Calculated properties

gas-phase reaction BCl3(NMe3) → BCl3 + NMe3 by a collision-limit estimate on CCSD(T)//PBE0-D3(BJ) (remark: not checked against measurements) => upper-limit estimate of log10(k<sub>∞</sub> / s⁻¹) at T = 200 °C 4.2, upper-limit estimate of log10(k<sub>∞</sub> / s⁻¹) at T = 300 °C 6.8, upper-limit estimate of log10(k<sub>∞</sub> / s⁻¹) at T = 400 °C 8.6
HfCp2Cl2 adsorbed on dried amorphous SiO2, with strained, exposed Si and 1.4 free OH per nm², coverage 0.69 per nm², intact by r2SCAN+rVV10 (remark: one small patch, and a learned potential made the glass; the surface is metastable, as it has a lower form) => substrate deformation energy E<sub>def</sub>,sub 2.57 eV, adsorbate contribution to the deformation energy 1.25 eV, interaction energy of the deformed adsorbate and surface -4.97 eV, ΔE<sub>c</sub>,nl on adsorption (nonlocal dispersion term) -0.57 eV
Ru adatom on freestanding 1H-MoS<sub>2</sub> (monolayer) with a triple S-column vacancy around one ring by HSE06+rVV10 on r2SCAN+rVV10 geometries (remark: the same calculation in r2SCAN+rVV10 missed its lab check) => E<sub>ads</sub> at the most favorable site, referenced to the isolated atom, positive for binding 5.44 eV, transition-state energy relative to the isolated atom, for passage through the sheet -4.30 eV, energy change from an adatom on the pristine sheet to the most stable site -2.95 eV, relative energy of the pass-through transition state (zero: adatom on pristine sheet) -1.81 eV
4H-SiC (P6<sub>3</sub>mc), (B<sub>Si</sub> + O<sub>i</sub>) complex, 4H polytype, charge -1, on the Si site with 4 C at 1.89 to 1.90 Å, atom: C with 1 O at 1.42 Å and 3 Si at 1.85 to 1.86 Å, 1.4 Å from the defect by r2SCAN ΔSCF (remark: such values missed their lab check) => C 1s binding energy shift with respect to the corresponding site in the pristine bulk 0.55 eV, C 1s core-level binding energy shift relative to the average over C sites in the perfect crystal 0.58 eV, initial-state term of ΔE<sub>B</sub>(C 1s) (defective minus perfect crystal, same site) 0.38 eV, final-state term of the C 1s CLS (referenced to the equivalent site in the defect-free bulk) 0.17 eV
neutral Kr atom interacting with a neutral Sr atom in vacuum, lowest-lying state found, measured from the free-atom dissociation limit by scalar-relativistic CCSD(T) (remark: not checked against measurements) => pair interaction energy at an interatomic distance of 2.6 Å 1.158 eV, pair interaction energy at an interatomic distance of 2.8 Å 0.683 eV, pair interaction energy at an interatomic distance of 3 Å 0.432 eV, pair interaction energy at an interatomic distance of 3.25 Å 0.261 eV, pair interaction energy at an interatomic distance of 3.5 Å 0.162 eV, pair interaction energy at an interatomic distance of 3.75 Å 0.097 eV
gas-phase dissociation Nb(NtBu)H → NbH + NtBu by B2GP-PLYP-D3(BJ)//ωB97X-D3(BJ) (remark: not checked against measurements) => 0 K bond dissociation energy 5.74 eV
dissociation of adsorbed BC into adsorbed B and C on the Si-terminated (111) surface of CoSi<sub>2</sub> by optB88-vdW//rev-vdW-DF2 (remark: the same calculation in rev-vdW-DF2 missed its lab check) => intrinsic activation energy of the surface step, from the adsorbed reactant 1.65 eV
beta-Ga<sub>2</sub>O<sub>3</sub>, Ag<sub>Ga</sub>, Ga site type: 6 × O at mean 2.00 Å, spin polarization 2 μB at q = 0 and 1 μB at q = -1 by r2SCAN + one-dimensional multiphonon theory with HSE06 coupling (remark: from an extrapolated curve; depends on where the coupling is taken; such values missed their lab check badly, and real capture can be far faster) => direct multiphonon electron capture cross-section at 300 K, charge state 0 4e-16 cm²
amorphous HfO2 with 6.7 OH per nm², tricarbonyl(trimethylenemethane)ruthenium adsorbed on a full inhibitor layer of 3-hexyne (bound by hexyne + H* → C6H11*; 2.5 per nm²), less one molecule per cell,, 1.19 nm² cell by transition-state theory on rev-vdW-DF2//r2SCAN+rVV10 (remark: not checked against measurements; one patch of a glass that a learned potential made; with estimated vibrations) => k<sub>B</sub> T² d ln k<sub>des</sub>/dT for molecular desorption at 250 °C 0.57 eV, decadic logarithm of the molecular desorption rate constant in s⁻¹ at 150 °C 10.7, decadic logarithm of the molecular desorption rate constant in s⁻¹ at 250 °C 12.0, decadic logarithm of the molecular desorption rate constant in s⁻¹ at 350 °C 12.9
SiHMe3 adsorbed on amorphous InGaZnO4 with 6.9 OH per nm², adsorbed without dissociation, 0.86/nm² by r2SCAN+rVV10 (remark: not checked against measurements; one small patch, and a learned potential made the glass; the surface is metastable, as it has a lower form) => ΔE<sub>ads</sub> (negative means binding) -0.59 eV
amorphous InGaZnO_x (In/Ga/Zn molar ratio 5/1/6), Ga atom (bonded to 5 O; to 4 O without the defect; 2.53 Å from the defect) at interstitial H (charge -1; as a hydroxyl; nearest metals Zn at 2.4 Å, Ga at 2.5 Å, Zn at 2.6 Å, In at 2.8 Å and In at 3.0 Å) by LAK on r2SCAN geometries (remark: such values missed their lab check; a learned potential made the glass; it may ionize in a larger cell; metals trap two of the electrons, and in HSE06 such forms are almost never as stable as charge +1) => ⁷¹Ga C_Q 18.5 MHz
cyclo[C(CH<sub>2</sub>)CHCHCHCH]* + O* → cyclo[C(CH)CHCHCHCH]* + OH* on Ir(111) by optB88-vdW//rev-vdW-DF2 (remark: not checked against measurements) => reaction energy with each species adsorbed separately 0.93 eV